Calculated properties

## CsRbPtCl6 (F-43m), (110) surface plane, 11.0 Å film
GGA-PBE results
electron affinity: 4.85 eV

## Si2GeSn (R3m), (11-20) surface, 4.1 Å film, hydrogen-capped
LDA results
electron affinity: 3.11 eV

## ordered GaP0.5Sb0.5 (Pmn21), (100) surface plane, 8.3 Å film
PBE+D3 results
electron affinity: 3.78 eV

## ZrSiC2 (R3m), (11-20) surface plane, 9.9 Å film
HSE06@PBE results
electron affinity: 2.49 eV

## h-GaTe, free-standing 2D crystal, 3 layers
PBEsol+D3(BJ) results
electron affinity: 4.26 eV

## LaCuOS (P4/nmm), (100) surface plane, 6.0 Å film
RPBE results
electron affinity: 2.59 eV

## Na2SO4-V, (010) surface plane, 11.9 Å film
WC results
electron affinity: 1.34 eV

## beta-GaSe (P63/mmc), free-standing 2D crystal, 1 layer
SCAN results
electron affinity: 3.65 eV
measured: GaSe (phase not stated): electron affinity 3.35 eV

## CuGaSSe (Cc), (010) surface plane, 11.5 Å film
GGA-PBE results
electron affinity: 4.11 eV

## ordered Ge0.5Si0.5O2 (C2221), (110) surface plane, 15.2 Å film
r²SCAN results
electron affinity: 3.87 eV

## h-BN-type MgO, (0001) surface plane, 10.6 Å film
GGA-PBEsol results
electron affinity: 2.32 eV
measured: MgO (Fm-3m): electron affinity 1.2 eV

## SnGeSiN4 (P21/m), (010) surface plane, 4.7 Å film
GGA-PBE results
electron affinity: 5.48 eV

## In2GaAl3N6 (P31m), (10-10) surface, 9.9 Å film
GGA-PBE results
electron affinity: 3.95 eV

## InGa4P3As2 (R3m), (11-20) surface plane, 4.0 Å film
GGA-PBE results
electron affinity: 3.67 eV

## CsI (Fm-3m), (110) surface plane, 10.8 Å film
HSE06@PBE results
electron affinity: 1.38 eV
measured: CsI (Pm-3m): electron affinity 0.1 eV

## Sc2O3 (R3m), (11-20) surface plane, 10.2 Å film
HSE06 results
electron affinity: 1.30 eV

## arsenopyrite (FeAsS), (010) surface plane, 14.0 Å film
GGA-PBE results
remark: doubtful
electron affinity: 4.66 eV

## ordered W0.5Mo0.5S2, free-standing 2D crystal
rSCAN results
electron affinity: 5.90 eV

## In2AlPAs2 (Cm), (010) surface, 8.3 Å film
HSE06 results
electron affinity: 3.68 eV

## beta-GaAlO3 (C2/m), (100) surface plane, 11.8 Å film
PBE+D3(BJ) results
electron affinity: 3.83 eV

## stishovite (SiO2), (001) surface plane, 9.4 Å film
r²SCAN results
electron affinity: 3.70 eV
measured: SiO2 (amorphous): electron affinity 0.9 eV (300 K, approximate)

## zinc-blende GaN (F-43m), (110) surface, 20.7 Å film
GGA-PBE results
electron affinity: 3.98 eV
measured: GaN (P63mc): electron affinity 4 eV

## InAlS3 (Cm), free-standing 2D crystal, 1 layer
PBE+D3(BJ) results
remark: doubtful
electron affinity: 5.17 eV

## ordered AgCl0.5Br0.5 (R-3m), (11-20) surface plane, 3.9 Å film
HSE06@PBE results
electron affinity: 4.06 eV

## M'-YTaO4 (P2/c), (010) surface plane, 16.3 Å film
GGA-PBEsol results
electron affinity: 3.53 eV

## c-BN, (110) surface plane, 6.4 Å film
GGA-PBE results
electron affinity: 4.33 eV
measured: BN (cubic, F-43m): electron affinity -0.3 eV

## ordered AlP0.5As0.5 (P3m1), (11-20) surface plane, 7.9 Å film
PBE+D3(BJ) results
electron affinity: 3.83 eV

## Sc3AlN4 (R-3m), (11-20) surface, 7.7 Å film
r²SCAN results
electron affinity: 2.87 eV

## SbGaSe2Te (R3m), free-standing 2D crystal, 1 layer
GGA-PBE results
remark: doubtful
electron affinity: 4.29 eV

## MgZn2O3 (C2), (100) surface plane, 9.7 Å film
GGA-PBE results
electron affinity: 3.78 eV

## ordered Al0.5Ga0.5N (P3m1), (11-20) surface plane, 9.4 Å film
GGA-PBEsol results
electron affinity: 3.54 eV

## Janus SnSSe, free-standing 2D crystal, 4 layers
HSE06@PBE results
remark: doubtful
electron affinity: 5.77 eV